| compound | case | method | remark | mean size of the quadrupole coupling C_Q of ⁶⁷Zn (highest of 4 quenched samples) [MHz] | scatter (1σ) of the mean size of the quadrupole coupling C_Q of ⁶⁷Zn (over 4 quenched samples) [MHz] | mean size of the quadrupole coupling C_Q of ⁷¹Ga (mean over 4 quenched samples) [MHz] | mean size of the quadrupole coupling C_Q of ⁷¹Ga (lowest of 4 quenched samples) [MHz] | mean size of the quadrupole coupling C_Q of ⁷¹Ga (highest of 4 quenched samples) [MHz] | scatter (1σ) of the mean size of the quadrupole coupling C_Q of ⁷¹Ga (over 4 quenched samples) [MHz] |
|---|---|---|---|---|---|---|---|---|---|
| amorphous In-Ga-Zn oxide (In:Ga:Zn = 5:1:3) | defect-free | r²SCAN | such values missed their lab check; a learned potential made the glass | 21.9 | 1.0 | 15.1 | 14.3 | 16.7 | 1.1 |